DFT (r2SCAN) predicts that TiMnSb (P4/nmm) has a density of states within about 0.2 eV of the Fermi level of 0.455 states/eV per atom.
EAM (force field) predicts that TiMoW4PtAl (Pm) has a volume of 16.8 Å³ per atom.
DFT-PBEsol predicts that a neutral As antisite on the N site (next to 1 Al and 3 Ga) in Ga3AlN2As2 (Pm) (32-atom cell) has a density of states within about 0.4 eV of the Fermi level of 0.130 states/eV per atom.
hybrid DFT (HSE06) gives substitutional Pb on the Ga site (site 1 of 3) in Sr2Ir3AuGa4 (C222) (1 in 12) a density of states within about 0.4 eV of the Fermi level of 0.376 states/eV per atom.
DFT-PBEsol predicts that Mg2La8In (C2/m) (remark: without LO-TO splitting) has a highest zone-center phonon frequency of 210 cm⁻¹.
r2SCAN+SOC gives Zr substituting for Ti in TiTaWAl (F-43m) (1 in 8) a substitution energy of 0.48 eV.
hybrid DFT (HSE06) gives BaNbP2O8 (P-3m1) a density of states within about 0.4 eV of the Fermi level of 0.232 states/eV per atom.
MS-PBEl predicts that In substituting for Sn in VPd9Sn2 (P4/mmm) (1 in 4) (remark: doubtful) has a net spin moment of the cell of 2.22 μB.
hybrid DFT (HSE06) predicts that a neutral Ti interstitial in Ti3VC3 (Cmcm) (28-atom cell) has a density of states within about 0.4 eV of the Fermi level of 0.314 states/eV per atom.
DFT (LDA) gives substitutional Ti on the Ru site in BiRuF6 (R-3) (1 in 4) (remark: doubtful) a computed widest gap near the Fermi level of 0.441 eV.
HSEsol predicts that the (010) surface of Sc3In2Se6 (C2/m) (17.3 Å film) (remark: doubtful: it includes the strain energy of another functional's geometry) has a surface energy of 0.81 J/m².
hybrid DFT (HSE06) gives BaZrAs2O8 (C2/m) a lattice constant a of 8.758 Å, a lattice constant b of 5.580 Å and a lattice constant c of 8.007 Å.
r2SCAN+rVV10 predicts that Mo4Se2STe5 (Cm) has a volume of 23.5 Å³ per atom.
DFT-PBEsol predicts that La2YP2 (P4/mbm) has a formation energy of -1.29 eV per atom.
HLE16 gives the (010) surface of MgHg2Te3 (Imm2) (20.6 Å film) an electron affinity of 5.56 eV.
optB88-vdW predicts that a neutral Ir vacancy (next to 6 Al and 5 Cu) in Ir2Cu3Al3 (P3m1) (32-atom cell) has a density of states within about 0.4 eV of the Fermi level of 0.365 states/eV per atom.